Relaxed structures from a DFT study of Al(C2H5)I adsorbed on Al/Cu-terminated η2-CuAl(001) (axes b < c < a)

They can include metastable forms and reference structures, such as a clean host or a free molecule. Learned potentials proposed many of the starting structures, and made any amorphous part.

A slab (Al61C2Cu55H5I), relaxed in rev-vdW-DF2 with the first 80 atoms held:
124
Lattice="11.861 0 0 -5.7262 10.3872 0 0 0 30" pbc="T T F"
Al 3.222 1.439 6
Cu 5.719 1.651 6.026
Al -0.295 3.516 6
Cu 2.202 3.728 6.026
Al 8.048 5.594 6
Cu -1.315 5.806 6.026
Al 4.531 7.671 6
Cu 7.028 7.883 6.026
Al 1.013 9.749 6
Cu 3.511 9.961 6.026
Al 8.217 1.863 6.053
Al 4.699 3.94 6.053
Al 1.182 6.018 6.053
Al -2.335 8.095 6.053
Al 6.008 10.173 6.053
Cu 1.074 1.818 7.314
Cu 9.417 3.895 7.314
Cu 5.9 5.973 7.314
Cu 2.382 8.05 7.314
Cu -1.135 10.128 7.314
Cu 10.333 1.429 7.399
Cu 6.815 3.507 7.399
Cu 3.298 5.584 7.399
Cu -0.219 7.662 7.399
Cu -3.737 9.739 7.399
Al 5.745 1.694 8.638
Al 2.228 3.772 8.638
Al -1.29 5.849 8.638
Al 7.054 7.926 8.638
Al 3.536 10.004 8.638
Al 2.954 0.985 8.86
Al -0.563 3.063 8.86
Al 7.78 5.14 8.86
Al 4.263 7.217 8.86
Al 0.745 9.295 8.86
Al 0.163 0.276 9.083
Al 8.507 2.353 9.083
Al 4.989 4.431 9.083
Al 1.472 6.508 9.083
Al -2.046 8.586 9.083
Cu 7.436 0.541 10.321
Cu 3.919 2.618 10.321
Cu 0.401 4.696 10.321
Cu -3.116 6.773 10.321
Cu 5.227 8.851 10.321
Cu 4.834 0.152 10.406
Cu 1.317 2.229 10.406
Cu -2.201 4.307 10.406
Cu 6.143 6.384 10.406
Cu 2.625 8.462 10.406
Al 9.552 0.107 11.668
Cu 0.189 0.319 11.694
Al 2.686 0.531 11.72
Al 6.035 2.185 11.668
Cu 8.532 2.397 11.694
Al -0.832 2.608 11.72
Al 2.517 4.262 11.668
Cu 5.015 4.474 11.694
Al 7.512 4.686 11.72
Al -1 6.34 11.668
Cu 1.497 6.551 11.694
Al 3.995 6.763 11.72
Al -4.518 8.417 11.668
Cu -2.02 8.629 11.694
Al 0.477 8.841 11.72
Cu 7.404 0.486 12.982
Cu 3.886 2.564 12.982
Cu 0.369 4.641 12.982
Cu -3.148 6.718 12.982
Cu 5.195 8.796 12.982
Cu 4.802 0.097 13.067
Cu 1.284 2.175 13.067
Cu -2.233 4.252 13.067
Cu 6.111 6.33 13.067
Cu 2.593 8.407 13.067
Al 0.214 0.362 14.305
Al 8.557 2.44 14.305
Al 5.04 4.517 14.305
Al 1.523 6.595 14.305
Al -1.995 8.672 14.305
Al 5.777 1.763 14.528
Al 7.099 7.988 14.528
Al 3.572 10.065 14.534
Al 2.258 3.795 14.592
Al -1.284 5.887 14.592
Al 3.008 1.011 14.743
Al -0.537 3.107 14.745
Al 7.777 5.199 14.742
Al 4.289 7.265 14.744
Al 0.775 9.341 14.745
Cu 10.25 1.289 16.079
Cu 6.724 3.37 16.064
Cu 0.658 5.13 16.073
Cu 3.193 5.469 16.078
Cu -0.269 7.514 16.079
Cu -3.812 9.593 16.063
Cu 7.698 0.986 16.164
Cu 4.169 3.072 16.201
Cu -2.841 7.212 16.197
Cu 5.491 9.296 16.164
Al 0.611 1.018 17.104
Al 8.941 3.104 17.107
Al 5.403 5.154 17.12
Al -1.612 9.297 17.12
Cu 3.047 1.144 17.239
Cu -0.457 3.238 17.217
Cu 7.874 5.298 17.238
Cu 4.359 7.378 17.236
Cu 0.84 9.456 17.238
Al 5.517 1.314 17.305
Al 6.831 7.544 17.304
Al 3.288 9.584 17.278
Al 1.858 7.16 17.369
Al 2.054 3.444 17.507
Al -1.495 5.544 17.505
Al 0.195 4.379 19.323
I 1.555 6.609 20.04
H 11 1.554 20.275
H 9.618 2.653 20.404
C 10.561 2.355 20.892
C -0.343 3.543 21.045
H 0.584 3.232 21.558
H -0.794 4.328 21.675
H 10.298 1.91 21.866

A slab (Al61C2Cu55H5I), relaxed in rev-vdW-DF2 with the first 80 atoms held:
124
Lattice="11.861 0 0 -5.7262 10.3872 0 0 0 30" pbc="T T F"
Al 3.222 1.439 6
Cu 5.719 1.651 6.026
Al -0.295 3.516 6
Cu 2.202 3.728 6.026
Al 8.048 5.594 6
Cu -1.315 5.806 6.026
Al 4.531 7.671 6
Cu 7.028 7.883 6.026
Al 1.013 9.749 6
Cu 3.511 9.961 6.026
Al 8.217 1.863 6.053
Al 4.699 3.94 6.053
Al 1.182 6.018 6.053
Al -2.335 8.095 6.053
Al 6.008 10.173 6.053
Cu 1.074 1.818 7.314
Cu 9.417 3.895 7.314
Cu 5.9 5.973 7.314
Cu 2.382 8.05 7.314
Cu -1.135 10.128 7.314
Cu 10.333 1.429 7.399
Cu 6.815 3.507 7.399
Cu 3.298 5.584 7.399
Cu -0.219 7.662 7.399
Cu -3.737 9.739 7.399
Al 5.745 1.694 8.638
Al 2.228 3.772 8.638
Al -1.29 5.849 8.638
Al 7.054 7.926 8.638
Al 3.536 10.004 8.638
Al 2.954 0.985 8.86
Al -0.563 3.063 8.86
Al 7.78 5.14 8.86
Al 4.263 7.217 8.86
Al 0.745 9.295 8.86
Al 0.163 0.276 9.083
Al 8.507 2.353 9.083
Al 4.989 4.431 9.083
Al 1.472 6.508 9.083
Al -2.046 8.586 9.083
Cu 7.436 0.541 10.321
Cu 3.919 2.618 10.321
Cu 0.401 4.696 10.321
Cu -3.116 6.773 10.321
Cu 5.227 8.851 10.321
Cu 4.834 0.152 10.406
Cu 1.317 2.229 10.406
Cu -2.201 4.307 10.406
Cu 6.143 6.384 10.406
Cu 2.625 8.462 10.406
Al 9.552 0.107 11.668
Cu 0.189 0.319 11.694
Al 2.686 0.531 11.72
Al 6.035 2.185 11.668
Cu 8.532 2.397 11.694
Al -0.832 2.608 11.72
Al 2.517 4.262 11.668
Cu 5.015 4.474 11.694
Al 7.512 4.686 11.72
Al -1 6.34 11.668
Cu 1.497 6.551 11.694
Al 3.995 6.763 11.72
Al -4.518 8.417 11.668
Cu -2.02 8.629 11.694
Al 0.477 8.841 11.72
Cu 7.404 0.486 12.982
Cu 3.886 2.564 12.982
Cu 0.369 4.641 12.982
Cu -3.148 6.718 12.982
Cu 5.195 8.796 12.982
Cu 4.802 0.097 13.067
Cu 1.284 2.175 13.067
Cu -2.233 4.252 13.067
Cu 6.111 6.33 13.067
Cu 2.593 8.407 13.067
Al 0.214 0.362 14.305
Al 8.557 2.44 14.305
Al 5.04 4.517 14.305
Al 1.523 6.595 14.305
Al -1.995 8.672 14.305
Al 5.786 1.755 14.531
Al -1.26 5.919 14.532
Al 7.096 7.985 14.533
Al 3.57 10.072 14.529
Al 2.241 3.785 14.628
Al 3.003 1.001 14.734
Al -0.575 3.11 14.73
Al 0.775 9.347 14.736
Al 7.82 5.194 14.751
Al 4.291 7.271 14.782
Cu 10.249 1.282 16.073
Cu 6.747 3.37 16.059
Cu 0.642 5.119 16.107
Cu 3.179 5.472 16.146
Cu -0.283 7.529 16.054
Cu -3.831 9.599 16.068
Cu 7.699 0.993 16.169
Cu 4.174 3.066 16.156
Cu -2.837 7.224 16.18
Cu 5.467 9.269 16.183
Al 5.508 5.219 17.012
Al 0.593 1.012 17.124
Al 8.938 3.081 17.122
Al -1.621 9.308 17.112
Cu 3.047 1.142 17.22
Cu -0.481 3.221 17.224
Cu 0.818 9.493 17.229
Al 5.514 1.346 17.324
Cu 7.927 5.316 17.255
Al -1.463 5.492 17.349
Cu 4.327 7.353 17.334
Al 6.845 7.57 17.335
Al 3.275 9.586 17.291
Al 1.789 7.236 17.368
Al 1.983 3.403 17.538
Al 3.284 5.201 18.836
H 5.548 4.29 19.71
I 1.346 6.688 20.062
C 4.721 4.85 20.187
H 5.759 6.775 20.263
H 4.248 4.132 20.883
C 5.264 6.064 20.944
H 4.461 6.614 21.457
H 6.004 5.769 21.706

A slab (Al61C2Cu55H5I), relaxed in rev-vdW-DF2 with the first 80 atoms held:
124
Lattice="11.861 0 0 -5.7262 10.3872 0 0 0 30" pbc="T T F"
Al 3.222 1.439 6
Cu 5.719 1.651 6.026
Al -0.295 3.516 6
Cu 2.202 3.728 6.026
Al 8.048 5.594 6
Cu -1.315 5.806 6.026
Al 4.531 7.671 6
Cu 7.028 7.883 6.026
Al 1.013 9.749 6
Cu 3.511 9.961 6.026
Al 8.217 1.863 6.053
Al 4.699 3.94 6.053
Al 1.182 6.018 6.053
Al -2.335 8.095 6.053
Al 6.008 10.173 6.053
Cu 1.074 1.818 7.314
Cu 9.417 3.895 7.314
Cu 5.9 5.973 7.314
Cu 2.382 8.05 7.314
Cu -1.135 10.128 7.314
Cu 10.333 1.429 7.399
Cu 6.815 3.507 7.399
Cu 3.298 5.584 7.399
Cu -0.219 7.662 7.399
Cu -3.737 9.739 7.399
Al 5.745 1.694 8.638
Al 2.228 3.772 8.638
Al -1.29 5.849 8.638
Al 7.054 7.926 8.638
Al 3.536 10.004 8.638
Al 2.954 0.985 8.86
Al -0.563 3.063 8.86
Al 7.78 5.14 8.86
Al 4.263 7.217 8.86
Al 0.745 9.295 8.86
Al 0.163 0.276 9.083
Al 8.507 2.353 9.083
Al 4.989 4.431 9.083
Al 1.472 6.508 9.083
Al -2.046 8.586 9.083
Cu 7.436 0.541 10.321
Cu 3.919 2.618 10.321
Cu 0.401 4.696 10.321
Cu -3.116 6.773 10.321
Cu 5.227 8.851 10.321
Cu 4.834 0.152 10.406
Cu 1.317 2.229 10.406
Cu -2.201 4.307 10.406
Cu 6.143 6.384 10.406
Cu 2.625 8.462 10.406
Al 9.552 0.107 11.668
Cu 0.189 0.319 11.694
Al 2.686 0.531 11.72
Al 6.035 2.185 11.668
Cu 8.532 2.397 11.694
Al -0.832 2.608 11.72
Al 2.517 4.262 11.668
Cu 5.015 4.474 11.694
Al 7.512 4.686 11.72
Al -1 6.34 11.668
Cu 1.497 6.551 11.694
Al 3.995 6.763 11.72
Al -4.518 8.417 11.668
Cu -2.02 8.629 11.694
Al 0.477 8.841 11.72
Cu 7.404 0.486 12.982
Cu 3.886 2.564 12.982
Cu 0.369 4.641 12.982
Cu -3.148 6.718 12.982
Cu 5.195 8.796 12.982
Cu 4.802 0.097 13.067
Cu 1.284 2.175 13.067
Cu -2.233 4.252 13.067
Cu 6.111 6.33 13.067
Cu 2.593 8.407 13.067
Al 0.214 0.362 14.305
Al 8.557 2.44 14.305
Al 5.04 4.517 14.305
Al 1.523 6.595 14.305
Al -1.995 8.672 14.305
Al 2.262 3.836 14.532
Al -1.245 5.912 14.528
Al 7.083 7.99 14.537
Al 3.584 10.064 14.532
Al 5.749 1.712 14.627
Al 2.946 1.036 14.735
Al -0.532 3.114 14.737
Al 4.29 7.279 14.75
Al 0.792 9.308 14.73
Al 7.815 5.192 14.782
Cu 7.691 0.955 16.105
Cu 10.248 1.31 16.055
Cu 6.777 3.35 16.14
Cu 3.211 5.459 16.059
Cu -0.308 7.516 16.073
Cu -3.814 9.589 16.069
Cu 4.19 3.059 16.16
Cu 0.671 5.144 16.169
Cu -2.866 7.184 16.183
Cu 5.489 9.314 16.18
Al 5.428 5.27 17.011
Al 0.592 0.998 17.112
Al 1.901 7.237 17.122
Al -1.609 9.316 17.124
Cu 3.048 1.143 17.222
Cu -0.424 3.222 17.23
Cu 0.845 9.441 17.223
Al 2.036 3.403 17.328
Cu 7.865 5.262 17.338
Al -1.53 5.418 17.289
Cu 4.346 7.434 17.252
Al 6.843 7.572 17.343
Al 3.307 9.682 17.349
Al 8.993 2.981 17.372
Al 5.541 1.296 17.532
Al 6.492 3.314 18.807
H 4.74 5.072 19.64
I 8.709 2.342 20.071
C 5.448 4.384 20.14
H 3.956 2.846 20.597
H 6.173 5.034 20.662
C 4.694 3.475 21.12
H 5.379 2.797 21.653
H 4.152 4.06 21.881

A slab (Al61C2Cu55H5I), relaxed in rev-vdW-DF2 with the first 80 atoms held:
124
Lattice="11.861 0 0 -5.7262 10.3872 0 0 0 30" pbc="T T F"
Al 3.222 1.439 6
Cu 5.719 1.651 6.026
Al -0.295 3.516 6
Cu 2.202 3.728 6.026
Al 8.048 5.594 6
Cu -1.315 5.806 6.026
Al 4.531 7.671 6
Cu 7.028 7.883 6.026
Al 1.013 9.749 6
Cu 3.511 9.961 6.026
Al 8.217 1.863 6.053
Al 4.699 3.94 6.053
Al 1.182 6.018 6.053
Al -2.335 8.095 6.053
Al 6.008 10.173 6.053
Cu 1.074 1.818 7.314
Cu 9.417 3.895 7.314
Cu 5.9 5.973 7.314
Cu 2.382 8.05 7.314
Cu -1.135 10.128 7.314
Cu 10.333 1.429 7.399
Cu 6.815 3.507 7.399
Cu 3.298 5.584 7.399
Cu -0.219 7.662 7.399
Cu -3.737 9.739 7.399
Al 5.745 1.694 8.638
Al 2.228 3.772 8.638
Al -1.29 5.849 8.638
Al 7.054 7.926 8.638
Al 3.536 10.004 8.638
Al 2.954 0.985 8.86
Al -0.563 3.063 8.86
Al 7.78 5.14 8.86
Al 4.263 7.217 8.86
Al 0.745 9.295 8.86
Al 0.163 0.276 9.083
Al 8.507 2.353 9.083
Al 4.989 4.431 9.083
Al 1.472 6.508 9.083
Al -2.046 8.586 9.083
Cu 7.436 0.541 10.321
Cu 3.919 2.618 10.321
Cu 0.401 4.696 10.321
Cu -3.116 6.773 10.321
Cu 5.227 8.851 10.321
Cu 4.834 0.152 10.406
Cu 1.317 2.229 10.406
Cu -2.201 4.307 10.406
Cu 6.143 6.384 10.406
Cu 2.625 8.462 10.406
Al 9.552 0.107 11.668
Cu 0.189 0.319 11.694
Al 2.686 0.531 11.72
Al 6.035 2.185 11.668
Cu 8.532 2.397 11.694
Al -0.832 2.608 11.72
Al 2.517 4.262 11.668
Cu 5.015 4.474 11.694
Al 7.512 4.686 11.72
Al -1 6.34 11.668
Cu 1.497 6.551 11.694
Al 3.995 6.763 11.72
Al -4.518 8.417 11.668
Cu -2.02 8.629 11.694
Al 0.477 8.841 11.72
Cu 7.404 0.486 12.982
Cu 3.886 2.564 12.982
Cu 0.369 4.641 12.982
Cu -3.148 6.718 12.982
Cu 5.195 8.796 12.982
Cu 4.802 0.097 13.067
Cu 1.284 2.175 13.067
Cu -2.233 4.252 13.067
Cu 6.111 6.33 13.067
Cu 2.593 8.407 13.067
Al 0.214 0.362 14.305
Al 8.557 2.44 14.305
Al 5.04 4.517 14.305
Al 1.523 6.595 14.305
Al -1.995 8.672 14.305
Al 2.273 3.834 14.527
Al -1.254 5.911 14.533
Al 7.085 7.996 14.529
Al 5.749 1.728 14.599
Al 3.568 10.033 14.585
Al 2.946 1.044 14.74
Al -0.537 3.111 14.742
Al 7.809 5.186 14.745
Al 4.314 7.245 14.744
Al 0.778 9.336 14.746
Cu 7.69 0.976 16.076
Cu 10.229 1.315 16.073
Cu 6.765 3.358 16.081
Cu 3.223 5.439 16.063
Cu -0.303 7.521 16.08
Cu -3.829 9.602 16.063
Cu 4.192 3.058 16.194
Cu 0.665 5.139 16.16
Cu -2.855 7.22 16.164
Cu 5.476 9.304 16.201
Al 0.575 0.998 17.121
Al 5.422 5.143 17.121
Al 1.916 7.241 17.111
Al -1.609 9.343 17.103
Cu 3.044 1.145 17.234
Cu -0.466 3.222 17.233
Cu 7.875 5.3 17.238
Cu 4.354 7.377 17.242
Cu 0.854 9.465 17.221
Al 2.005 3.39 17.304
Al -1.539 5.428 17.274
Al 6.825 7.546 17.304
Al 8.895 3.005 17.367
Al 5.531 1.406 17.528
Al 3.352 9.675 17.483
Al 7.19 0.264 19.318
I 8.662 2.426 20.035
H 0.317 8.97 20.826
H 2.765 8.251 20.888
C 1.122 9.699 21.027
C 2.358 8.991 21.597
H 6.439 0.034 21.755
H 3.168 9.704 21.819
H 2.13 8.456 22.534

A slab (Al61C2Cu55H5I), relaxed in rev-vdW-DF2 with the first 80 atoms held:
124
Lattice="11.861 0 0 -5.7262 10.3872 0 0 0 30" pbc="T T F"
Al 3.222 1.439 6
Cu 5.719 1.651 6.026
Al -0.295 3.516 6
Cu 2.202 3.728 6.026
Al 8.048 5.594 6
Cu -1.315 5.806 6.026
Al 4.531 7.671 6
Cu 7.028 7.883 6.026
Al 1.013 9.749 6
Cu 3.511 9.961 6.026
Al 8.217 1.863 6.053
Al 4.699 3.94 6.053
Al 1.182 6.018 6.053
Al -2.335 8.095 6.053
Al 6.008 10.173 6.053
Cu 1.074 1.818 7.314
Cu 9.417 3.895 7.314
Cu 5.9 5.973 7.314
Cu 2.382 8.05 7.314
Cu -1.135 10.128 7.314
Cu 10.333 1.429 7.399
Cu 6.815 3.507 7.399
Cu 3.298 5.584 7.399
Cu -0.219 7.662 7.399
Cu -3.737 9.739 7.399
Al 5.745 1.694 8.638
Al 2.228 3.772 8.638
Al -1.29 5.849 8.638
Al 7.054 7.926 8.638
Al 3.536 10.004 8.638
Al 2.954 0.985 8.86
Al -0.563 3.063 8.86
Al 7.78 5.14 8.86
Al 4.263 7.217 8.86
Al 0.745 9.295 8.86
Al 0.163 0.276 9.083
Al 8.507 2.353 9.083
Al 4.989 4.431 9.083
Al 1.472 6.508 9.083
Al -2.046 8.586 9.083
Cu 7.436 0.541 10.321
Cu 3.919 2.618 10.321
Cu 0.401 4.696 10.321
Cu -3.116 6.773 10.321
Cu 5.227 8.851 10.321
Cu 4.834 0.152 10.406
Cu 1.317 2.229 10.406
Cu -2.201 4.307 10.406
Cu 6.143 6.384 10.406
Cu 2.625 8.462 10.406
Al 9.552 0.107 11.668
Cu 0.189 0.319 11.694
Al 2.686 0.531 11.72
Al 6.035 2.185 11.668
Cu 8.532 2.397 11.694
Al -0.832 2.608 11.72
Al 2.517 4.262 11.668
Cu 5.015 4.474 11.694
Al 7.512 4.686 11.72
Al -1 6.34 11.668
Cu 1.497 6.551 11.694
Al 3.995 6.763 11.72
Al -4.518 8.417 11.668
Cu -2.02 8.629 11.694
Al 0.477 8.841 11.72
Cu 7.404 0.486 12.982
Cu 3.886 2.564 12.982
Cu 0.369 4.641 12.982
Cu -3.148 6.718 12.982
Cu 5.195 8.796 12.982
Cu 4.802 0.097 13.067
Cu 1.284 2.175 13.067
Cu -2.233 4.252 13.067
Cu 6.111 6.33 13.067
Cu 2.593 8.407 13.067
Al 0.214 0.362 14.305
Al 8.557 2.44 14.305
Al 5.04 4.517 14.305
Al 1.523 6.595 14.305
Al -1.995 8.672 14.305
Al 5.78 1.767 14.537
Al 7.097 8.004 14.533
Al 3.577 10.07 14.533
Al 2.274 3.81 14.553
Al -1.297 5.873 14.613
Al -0.535 3.098 14.737
Al 7.77 5.204 14.744
Al 3 1.024 14.75
Al 4.295 7.274 14.751
Al 0.783 9.348 14.761
Cu 10.256 1.293 16.05
Cu 6.742 3.369 16.078
Cu 0.659 5.117 16.073
Cu 3.213 5.456 16.054
Cu -0.292 7.528 16.075
Cu -3.827 9.621 16.084
Cu 7.701 0.992 16.186
Cu 4.164 3.088 16.212
Cu -2.849 7.237 16.186
Cu 5.49 9.308 16.189
Al 8.984 3.129 17.099
Al 5.432 5.168 17.107
Al -1.62 9.337 17.11
Al 0.596 1.04 17.159
Cu -0.44 3.225 17.223
Cu 7.907 5.313 17.236
Al 1.884 7.199 17.167
Cu 3.034 1.185 17.255
Al 5.514 1.332 17.315
Cu 4.355 7.383 17.251
Al 6.834 7.553 17.316
Cu 0.84 9.46 17.267
Al 3.305 9.621 17.311
Al 2.02 3.489 17.505
Al -1.451 5.648 17.563
Al -0.454 4.138 19.447
H 9.087 2.103 20.04
I 2.169 4.652 20.071
H 8.456 3.714 20.446
C 9.109 2.901 20.804
C -1.322 3.391 21.065
H -0.685 2.566 21.43
H 8.641 2.484 21.711
H -1.311 4.16 21.856
